Cd substituting for Sb in HfPdSb (Pnma) (1 in 8) was studied in r²SCAN+SOC, where its density of states within about 0.4 eV of the Fermi energy equals 0.403 states/eV per atom.